Simulation summary

formula, symmetry, system, functional, dissolution energy of phosphorus [eV], heat of solution of phosphorus at its solubility limit [eV], ΔV per P atom [Å³], ΔH_sol(saturation) − ΔH_sol(elemental reference) [eV]
NiGe2, Cmce, dilute P solute, r²SCAN, 0.12, 0.64, -1.7, 0.52
Ni3GeSi5, P-3m1, dilute P solute, r²SCAN, -0.01, 0.30, -1.3, 0.31